DFT results

crystal; system; method; remark; ²⁷Al quadrupolar coupling constant [MHz]; EFG asymmetry parameter η; spin density integrated over the atom's Voronoi cell [electrons]; local s-channel spin population (PAW-sphere projection) [electrons]; local p-channel spin population (PAW-sphere projection) [electrons]; d-orbital spin population in the atom's PAW sphere [electrons]
sapphire (Al₂O₃); Pt in an interstitial position (Ptᵢ), charge -1, spin 1/2, about C1 symmetry, nucleus: Al with 5 O at 1.79 to 2.07 Å, 2.31 Å from the atom with the most spin; DFT-HSE06; this charge is never the stable one; -11.4; 0.57; 0.048; 0.012; 0.012; 0.004